Simulation summary

According to DFT (r2SCAN), orthorhombic TiAg [#51] (-1.2% (010) biaxial strain) has a longest Ag–neighbour distance in the first coordination sphere of 2.949 angstrom and a lattice strain perpendicular to the (010) planes of 1.490 %. According to DFT (r2SCAN), CsRbAgSb [Ama2] (-1.5% biaxial strain in the (001) plane) has a longest Ag–neighbour distance in the first coordination sphere of 2.688 angstrom and a lattice strain perpendicular to the (001) planes of 0.826 %. At the DFT (r2SCAN) level, orthorhombic SrAgIn [#44] (-2.25% (001) biaxial strain) shows a longest Ag–neighbour distance in the first coordination sphere of 3.665 angstrom and a lattice strain perpendicular to the (001) planes of 2.424 %. At the DFT (r2SCAN) level, ScAgSSe [Cm] (-1% biaxial strain in the (010) plane) shows a longest Ag–neighbour distance in the first coordination sphere of 2.862 angstrom and a lattice strain perpendicular to the (010) planes of 0.746 %. At the hybrid DFT (HSE06) level, monoclinic Ag₃As₁₁ [#8] (+1% (001) biaxial strain) shows a longest Ag–neighbour distance in the first coordination sphere of 2.778 angstrom. According to hybrid DFT (HSE06), monoclinic KAgZn₃O₄ [#8] (+2.4% (010) biaxial strain) has a longest Ag–neighbour distance in the first coordination sphere of 2.347 angstrom and a lattice strain perpendicular to the (010) planes of -1.879 %. According to DFT (r2SCAN), monoclinic Au₄AgIn [#12] (ε_[001] = -0.8%, uniaxial) has a longest Ag–neighbour distance in the first coordination sphere of 3.039 angstrom and a strain averaged over the two transverse directions of 0.354 %. According to DFT (PBEsol), monoclinic KNaAg₂C₄N₄ [#10] (2 GPa) has a longest Ag–neighbour distance in the first coordination sphere of 2.007 angstrom and a volumetric change of -15.95 %. At the DFT (PBEsol) level, monoclinic Ag₃PdNi [#10] (8 GPa) shows a longest Ag–neighbour distance in the first coordination sphere of 2.805 angstrom and a volumetric change of -4.569 %. At the hybrid DFT (HSE06) level, Ag2ZnSiS4 [Pc] (-2% uniaxial strain along [001]) shows a longest Ag–neighbour distance in the first coordination sphere of 2.616 angstrom and a strain averaged over the two transverse directions of 0.697 %. According to hybrid DFT (HSE06), orthorhombic AgTlSe [#62] (-0.8% (010) biaxial strain) has a longest Ag–neighbour distance in the first coordination sphere of 2.973 angstrom and a lattice strain perpendicular to the (010) planes of 0.875 %. According to DFT (r2SCAN), monoclinic Au₃Ag₂ [#12] (4 GPa) has a longest Ag–neighbour distance in the first coordination sphere of 2.892 angstrom and a volumetric change of -2.771 %.